According to PET-OMAD-S (machine-learned potential), cubic rubidium aluminate (Fd-3m) (+1.5% biaxial strain in the (110) plane) has an energy relative to the unstrained cell of 4.241 meV/atom and a mean in-plane stress, positive in tension of 2.710 GPa.
According to LDA, Cs2GeBrI5 (I4mm) has a formation energy of -1.21 eV per atom.
At the LDA level, monoclinic F₃MgN₃Pt₃ (Pm) (-2% biaxial strain in the (001) plane) shows a density of states within about 0.2 eV of the Fermi level of 0.310 states/eV per atom, an energy relative to the unstrained cell of 12.64 meV/atom and a mean in-plane stress, positive in tension of -7.253 GPa.
When Pd2Si (P-62m) at ambient pressure is measured, the band gap is 0 eV (a metal, no gap). According to r²SCAN, orthorhombic palladium silicide (Pnnm) (at 15 GPa) has a calculated band gap of 0.00 eV.